Task: estimate the r2SCAN+D4 result for monoclinic Zn2K2STe2 in C2/m.
Answer: hole mass (harmonic mean over directions) 0.509 m_e

Task: estimate the HSE12s result for cubic Cu2Pd in Fd-3m.
Answer: density of states within about 0.2 eV of the Fermi level 0.229 states/eV per atom

Task: estimate the r2SCAN+SOC result for monoclinic InPdPt in C2/m.
Answer: volume 16.6 Å³/atom

Task: estimate the HISS result for tetragonal Co4WMoTi6 in I4/mmm.
Answer: density of states within about 0.4 eV of the Fermi level 0.516 states/eV per atom and highest zone-centre vibration of the computed cell 337.9 cm⁻¹

Task: estimate the DFT (PBEsol) result for orthorhombic GaMn2Y2 in Cmmm.
Answer: density of states within about 0.2 eV of the Fermi level 0.884 states/eV per atom, shear modulus (Hill average) 33.15 GPa, Young's modulus (Hill average) 88.65 GPa, Poisson's ratio (Hill average) 0.337, longitudinal speed of sound in a polycrystal 4.644 km/s and transverse speed of sound in a polycrystal 2.302 km/s

Task: estimate the PET-OMAD-S+D3(BJ) (machine-learned potential) result for orthorhombic Al2Ga3InAs6 in Pmm2.
Answer: mean lattice thermal conductivity at 300 K 13.68 W/(m K) and mean lattice thermal conductivity at 300 K with a single isotope of each element 13.77 W/(m K)

Q: What does optB86b-vdW give for orthorhombic Si6Sn2CGe3 in Fmm2 (remark: doubtful: it includes the strain energy of another functional's geometry)?
A: The energy of mixing from Si2CGe and Si2SnGe in the Fmm2 structure is 29.72 meV/atom.

Q: What does SG4 give for BaMgAg2In2 in P-3m1?
A: The density of states within about 0.2 eV of the Fermi level is 0.517 states/eV per atom.

Q: What does DFT (PBEsol) give for rhombohedral Al3B4N7 in R3m (pressurized to 5 GPa) (remark: without LO-TO splitting)?
A: The highest zone-center phonon frequency is 1240 cm-1.

Q: What does GFN1-xTB (tight binding) give for Mo4TeSSe6 in Cm (remark: doubtful: it relaxed to a cell whose proportions differ from the given one's by over 8%)?
A: The bulk modulus is 49 GPa.

Q: What does r2SCAN meta-GGA give for rhombohedral MgSn4Se2Te3 in R3m?
A: The lowest optical phonon at the zone centre (negative if imaginary) is 30.92 cm⁻¹.

Q: What does DFT (PBEsol) give for tetragonal InLu2La in P4/mmm?
A: The lowest optical phonon at the zone centre (negative if imaginary) is 70.11 cm⁻¹.

Task: estimate the SevenNet-l3i5 (machine-learned potential) result for tetragonal Sc4La in I4/mmm.
Answer: volume 26.5 Å³/atom

Task: estimate the HSE06 hybrid DFT result for orthorhombic IrSiGe in Pmn2_1.
Answer: elastic Debye temperature 393.1 K

Task: estimate the PBEsol+U result for LiCo2GaSe4 in I-42m (remark: doubtful).
Answer: hole mass (harmonic mean over directions) 1.430 m_e

Task: estimate the DFT (PBEsol) result for A15 PtV3 (remark: without LO-TO splitting).
Answer: highest zone-center phonon frequency 294 cm-1